Simulation summary

Crystal & Symmetry & Case & Theory & Remark & Result \\
\hline
an In dangling bond (backed by two P and one O) with added OH near the interface of Al2O3 on In-terminated InP(001) & - & 0.4 Å into the InP from interface 1, the upper cation-terminated (001) face of InP against Al2O3 & DFT (r2SCAN) & one site in one model; the site was built around H, so may be tight; a lower structure may be missing; the passivant also bonds to other atoms; not checked against measurements & binding energy (positive if bound) relative to a free OH radical, charge 0 before and after 4.15 eV; binding energy relative to the gas-phase OH radical (positive when bound), Fermi energy at the CBM of InP 4.15 eV \\
m-HfO2 & - & S_{O}–V_{O}, first O site 3-coordinate by Hf, mean 2.08 Å, second O site 3-coordinate by Hf, mean 2.08 Å, spin-only moments 1 μB (charge +3) and 0 μB (charge +2), charge +3 in a higher-lying local minimum & DD-r2SCAN & it has rearranged away from the named sites; one charge is never the lowest (negative U); such values missed their lab check & vertical photoluminescence energy for electron capture at charge +3 4.16 eV; vertical excitation energy from the defect level to the CBM, initial charge state +2 6.48 eV \\
the reaction 2 Zr(N(CH3)2)4(g) + 3 Al(CH3)3(g) → Zr2Al3(s) + 8 CH3NCH2(g) + 4 H2(g) + 9 CH3(g) & - & - & optB88-vdW//rev-vdW-DF2 & this method missed its lab check, putting depositions too far uphill & ΔEel for the reaction 26.96 eV; ΔG_rxn (200 °C, each gas at 1 bar) 14.61 eV; ΔG_rxn (300 °C, each gas at 1 bar) 12.47 eV; ΔG_rxn (400 °C, each gas at 1 bar) 10.33 eV \\
gaseous Ir(thd)(CO) & - & name: carbonyl(2,2,6,6-tetramethyl-3,5-heptanedionato)iridium & G0W0@ωB97X-D3(BJ)//ωB97X-D3(BJ) & not checked against measurements & vertical ionization energy from occupied level 7 (counted from the HOMO, degenerate levels as one) 11.5 eV; vertical ionization energy from occupied level 8 (counted from the HOMO, degenerate levels as one) 12.0 eV; vertical ionization energy from occupied level 9 (counted from the HOMO, degenerate levels as one) 13.0 eV; vertical ionization energy from occupied level 10 (counted from the HOMO, degenerate levels as one) 13.2 eV; vertical ionization energy from occupied level 11 (counted from the HOMO, degenerate levels as one) 13.3 eV; vertical ionization energy from occupied level 12 (counted from the HOMO, degenerate levels as one) 13.5 eV \\
bare Mo(110) surface & - & band of the W-F stretch of F bonded to W (one mode per cell) at the reacting site before the step WF5* → WF4* + F* (earlier: WF6 dissociates at its bond to F), A_cell = 1.1 nm² & DFT-PBEsol & such values missed their lab check in r2SCAN+rVV10 & wave number (harmonic) 608 1/cm \\
gas-phase reaction Ti(CH3CH(CH3)O)4 + N2H4 → Ti(CH3CH(CH3)O)3(NH2NH) + CH3CH(CH3)OH & - & - & ωB97X-D3(BJ) & - & newly formed Ti–N bond distance in product 1 1.92 Å; Mayer bond order of the new Ti-N bond in the first product 1.32; charge on Ti in the first product from Hirshfeld population analysis 0.54 e; H-O bond length in the second product (bond formed by the reaction) 0.96 Å; Mayer bond order of the new H-O bond in the second product 0.98 \\
Mo2C & Pbcn, No. 60 & Na_{i} & RPBE on r2SCAN geometries & not checked against measurements & solution energy of Na relative to bulk Na 6.75 eV \\
diffusion of the interstitial O along the coincidence interface of Al3Sc(111) with Ru(0001) & - & commensurate 3:13 supercell, rotated 16.1°, with Ru strained 2.7%/2.7% & DFT-PBEsol & the same calculation in r2SCAN missed its lab check; an idealized interface & segregation energy of the defect from the Al3Sc lattice interior (negative = trapped at the boundary) -0.54 eV \\
beta-Ga2O3 & C2/m, No. 12 & C_{O}–H_{i}, 3-fold Ga-coordinated O site, mean distance 1.91 Å, total magnetic moment 0 μB for q = +3 and 1 μB for q = +2, metastable configuration for q = +3 & DFT (r2SCAN) & it has rearranged away from the named sites; one charge is never the lowest (negative U); one vibration describes it poorly; from an extrapolated curve; such values missed their lab check & Huang–Rhys factor S for relaxation in charge state +2 from the geometry of charge state +3 65 \\
Ru & P63/mmc & Mo-H pair (Mo on Ru's site and interstitial H), 96-site supercell, 3.31 Å apart, sharing 3 host neighbours, H beside 6 Ru & RPBE on rescaled r2SCAN geometries & not checked against measurements & Eb (positive if bound) 0.018 eV \\
Al8SbAs7 & F-43m, No. 216 & Ge_{Al}, ordered alloy, 16e site, 3 As + 1 Sb neighbours at a mean 2.49 Å & DFT (r2SCAN) & this charge state isn't settled & r_min(Ge–As), charge state q = 0 2.52 Å; off-center displacement of Ge (charge state 0) 0.06 Å \\
hexagonal wurtzite Zn0.67Mg0.33O(0001) slab between the N-terminated (111) surfaces of two HfN electrodes shorted together & - & 8 cation layers thick, ordered alloy with minority cations in zigzag chains, rock-salt HfN strained to match the film, abrupt interfaces, single domain & r2SCAN+rVV10 & this method missed its lab check; an electrode reconstructed; a band edge is near the Fermi level in r2SCAN+rVV10, so carriers may spill into the film; includes any change in the interface's bonding & ferroelectric modulation of the electron barrier height (polarisation away from minus towards the electrode) 0.68 eV; effective electrode screening length (λ_eff) 0.038 Å \\
amorphous InZnO_x (In/Zn = 1/5) & - & O atom (bonded to 1 In and 3 Zn; 3.89 Å from the defect) at an O vacancy (charge +2; the missing O was bonded to 2 In and 2 Zn; nearest metals Zn at 2.0 Å, In at 2.4 Å, Zn at 2.6 Å, In at 2.9 Å and Zn at 3.3 Å) & LAK on r2SCAN geometries & such values missed their lab check; a learned potential made the glass & ¹⁷O QCC (C_Q) 1.52 MHz \\
α-cristobalite SiO2(101) with 4.9 single silanols per nm², then modified (OH replaced by Cl: 1.2 per nm²) & - & recoil ejection of Si from the surface, kick along the outward normal to the Si atom, which has 4 Si-O bonds to the surface and lies 2.77 Å below the highest atom, 1.63 nm² cell at 0 K & r2SCAN+rVV10 on r2SCAN geometries & not checked against measurements & frozen-geometry removal energy E_rem of neutral Si 21.70 eV \\
ZnTe & F-43m & Ge on Zn's site, neutral, 1e20 defects/cm³, 300 K, relaxation-time approximation & r2SCAN + T-matrix and Boltzmann transport & this method missed its lab check & phonon frequency at 50% cumulative lattice thermal conductivity 1.6 THz; mean free path below which phonons carry 50% of the heat 66 nm \\
amorphous In-Ga-Zn oxide (In:Ga:Zn = 3:1:1) & - & O atom (bonded to 2 In, 1 Ga and 1 Zn at 1.85 to 2.21 Å), defect-free, quenched sample 7 & HSE06 on r2SCAN geometries & such values missed their lab check; a learned potential made the glass; the sign means little, as η is near 1 & ¹⁷O QCC (C_Q) 2.06 MHz \\
bare Si(100), with buckled dimers (p(2×2)) & - & band of the umbrella of CH3 bonded to N (mixed with the antisymmetric deformation of CH3 bonded to N; 6 modes per cell) at the reacting site after the step HfCp(NMe2)3 → Hf(C5H5)(NMe2)2* + NMe2*, 1.2 nm² cell & DFT-PBEsol & not checked against measurements; the product may have lower forms & out-of-plane IR intensity per cell 6.3 km/mol \\
vacancy-compensated Sc-doped Pca2₁ Hf0.5Zr0.5O2, Sc on 12.5% of cation sites and vacancies on 3.12% of O sites & - & epitaxially strained to the (001) plane of the polar phase at +2% biaxial strain, in its own lowest-energy orientation, single Hf14Zr14Sc4O62 SQS & DFT (LDA) & not checked against measurements & theoretical energy band gap (counting any defect levels) 3.59 eV \\
a-InGaZnO (In:Ga:Zn = 10:1:1) & - & In atom (bonded to 5 O; to 6 O without the defect; 3.85 Å from the defect) at an O vacancy holding two H (charge +2; as one H on metal and a hydroxyl; the missing O was bonded to 3 In and 1 Ga; nearest metals Ga at 1.8 Å, In at 2.2 Å, In at 2.5 Å, In at 2.8 Å and In at 3.6 Å) & HSE06 on r2SCAN geometries & such values missed their lab check, which had only other elements; a learned potential made the glass; includes a lasting rearrangement of the glass; the sign means little, as η is near 1 & indium-115 quadrupolar coupling C_Q 265 MHz \\
a regular Hf-O bond near the interface of HfO2 on Ge(001) & - & 1.8 Å into the amorphous HfO2 from interface 1, the upper (001) face of Ge against HfO2, total charge 0, reaction: Hf-O + H2 → Hf-H + H-O & DFT (r2SCAN) & one path at one site in one model; an end point may not be fully relaxed; not checked against measurements & energy change of the reaction (products minus reactants) 1.05 eV \\
4H-SiC & P63mc & Ge on Si's site next to Ge on Si's site, 4H polytype, charge 0, on the Si site with 4 C at 1.89 to 1.90 Å, atom: Ge with 4 C at 1.95 to 1.97 Å, part of the defect & HSE06 ΔSCF on r2SCAN geometries & such values missed their lab check & ΔEB(Ge 2p) relative to Ge_Si (q = 0) -0.04 eV \\
gaseous SbMe2(tBu) & - & name: (tert-butyl)dimethylantimony & CCSD(T)//ωB97X-D3(BJ) & not checked against measurements & IE_v 8.07 eV; adiabatic ionization potential 7.62 eV \\
a-InGaZnO4 cooled at a rate of 3 × 10¹² K/s & - & O atom (bonded to 2 In and 2 Ga; 3.35 Å from the defect) at an O vacancy holding one H (charge +1; as H on metal; the missing O was bonded to 1 In, 1 Ga and 1 Zn; nearest metals Ga at 1.9 Å, Zn at 1.9 Å, In at 2.2 Å, Ga at 3.5 Å and Ga at 3.5 Å) & DFT (r2SCAN) & not checked against measurements; a learned potential made the glass; without the cell's charged background, about 0.2 eV higher per unit of positive charge; with the core hole its sign may differ & O 1s binding energy shift in the initial-state approximation, relative to the O mean in the pristine film 0.86 eV; O 1s binding energy shift in the initial-state approximation, relative to the same atom without the defect 0.14 eV \\
Ti(CH3CH(CH3)O)4 adsorbed on Ti5Si3(0001) with Si/Ti termination & - & - & rev-vdW-DF2 & this method missed its lab check on binding energies & adsorption free energy in the harmonic approximation at 200 °C and 10 Pa -1.88 eV; adsorption free energy in the harmonic approximation at 300 °C and 10 Pa -1.50 eV; adsorption free energy in the harmonic approximation at 400 °C and 10 Pa -1.13 eV \\